crystal & system & theory & remark & harmonic frequency [cm-1] \\
\hline
hydroxylated (101) face of α-cristobalite SiO2 with 4.9 OH nm⁻² present as single silanols & band of the torsion of OH bonded to Hf (one mode per cell) at the reacting site after the step O-Hf(NEtMe)(OH)2* + H2O → O-Hf(OH)3* + HNEtMe (earlier: Hf(NEtMe)4 binds at O-H and loses NEtMe as HNEtMe, then H2O replaces the grafted group's NEtMe with OH, releasing HNEtMe (twice)), in-plane cell area of 1.6 nm² & rev-vdW-DF2 & such values missed their lab check in r2SCAN+rVV10; the product may have lower forms; less sure, as it couples to atoms that were held & 439 \\